r2SCAN on r2SCAN+rVV10 geometries run on bare Ge(100), with buckled dimers (p(2×2)), C atom (bonded to H, C and S, and to Ge of the surface; one of 2 alike) of intact adsorbed thiophene, coverage 0.78 per nm² finished: Bader effective charge of carbon in the ground state = -0.37 e, QTAIM charge of C in the presence of the core hole, including the hole's charge = -1.17 e, Bader electron gain ΔN of the adsorbate in response to core ionization (overestimates the transferred charge) = 0.56, spread of initial-state C 1s binding-energy shifts over like sites (maximum minus minimum) = 0.05 eV
r2SCAN on r2SCAN+rVV10 geometries run on bare β-Si3N4(10-10), C atom (bonded to H and 2 C; one of 5 alike) of intact adsorbed aniline, coverage 0.76 per nm² (remark: at best metastable, as a reacted form is lower; a bond of the surface opens) finished: Bader effective charge of carbon in the ground state = 0.07 e, spread of initial-state C 1s binding-energy shifts over like sites (maximum minus minimum) = 0.64 eV
r2SCAN on r2SCAN+rVV10 geometries run on amorphous HfO₂ bearing 6.7 OH groups per square nanometer, C atom (in C8H24N4Ta; bonded to 3 H and N; one of 8 alike) of the adsorbed product of the step O-H* + Ta(NMe2)5 → O-Ta(NMe2)4* + HNMe2, coverage 0.84 per nm² (remark: one small patch, and a learned potential made the glass; the product may have lower forms) finished: Bader effective charge of carbon in the ground state = 0.43 e, QTAIM charge of C in the presence of the core hole, including the hole's charge = -0.76 e, Bader electron gain ΔN of the adsorbate in response to core ionization (overestimates the transferred charge) = 0.16, spread of initial-state C 1s binding-energy shifts over like sites (maximum minus minimum) = 0.46 eV
r2SCAN on r2SCAN+rVV10 geometries run on bare, distorted (100) surface of cubic TaN, C atom (bonded to 3 H and C; one of 4 alike) of intact adsorbed SiH2(NEt2)2, coverage 0.65 per nm² (remark: the thin slab distorts; the surface is metastable, as it has a lower form) finished: Bader effective charge of carbon in the ground state = 0.01 e, spread of initial-state C 1s binding-energy shifts over like sites (maximum minus minimum) = 0.18 eV
r2SCAN on r2SCAN+rVV10 geometries run on Si(100)-(2×1):F with F–Si–Si–F dimers, C atom (bonded to 3 H and N; C-N 1.44 Å; one of 6 alike) of intact adsorbed Zr(NMe2)4, coverage 0.85 per nm² (remark: at best metastable, as a reacted form is lower) finished: Bader effective charge of carbon in the ground state = 0.37 e, QTAIM charge of C in the presence of the core hole, including the hole's charge = -0.73 e, Bader electron gain ΔN of the adsorbate in response to core ionization (overestimates the transferred charge) = 0.10, spread of initial-state C 1s binding-energy shifts over like sites (maximum minus minimum) = 0.46 eV
r2SCAN on r2SCAN+rVV10 geometries run on adsorbate-free W(110), C atom (bonded to H and 2 C, and to W of the surface; one of 4 alike) of intact adsorbed MgCp2, coverage 0.88 per nm² (remark: partly dissociated, with a bond stretched by over 18%) finished: Bader effective charge of carbon in the ground state = -0.29 e, QTAIM charge of C in the presence of the core hole, including the hole's charge = -1.22 e, Bader electron gain ΔN of the adsorbate in response to core ionization (overestimates the transferred charge) = 0.79, spread of initial-state C 1s binding-energy shifts over like sites (maximum minus minimum) = 0.32 eV
r2SCAN on r2SCAN+rVV10 geometries run on α-cristobalite SiO2(101) with 4.9 Cl per nm², C atom (in C2H6Al; bonded to 3 H and Al; one of 2 alike) of reacted AlMe3 (split into C2H6AlCl (with Cl from the slab, with no bond to the surface) and CH3 (on Si)), coverage 0.61 per nm² (remark: other products may be lower) finished: Bader effective charge of carbon in the ground state = -0.75 e, QTAIM charge of C in the presence of the core hole, including the hole's charge = -1.38 e, Bader electron gain ΔN of the adsorbate in response to core ionization (overestimates the transferred charge) = 0.11
r2SCAN on r2SCAN+rVV10 geometries run on adsorbate-free Mo(110), C atom (bonded to H, 2 C and Ni, and to Mo of the surface; one of 2 alike) of intact adsorbed NiCp2, coverage 0.89 per nm² (remark: partly dissociated, with a bond stretched by over 18%; at best metastable, as a reacted form is lower) finished: Bader effective charge of carbon in the ground state = -0.28 e, QTAIM charge of C in the presence of the core hole, including the hole's charge = -1.15 e, Bader electron gain ΔN of the adsorbate in response to core ionization (overestimates the transferred charge) = 0.89, spread of initial-state C 1s binding-energy shifts over like sites (maximum minus minimum) = 0.19 eV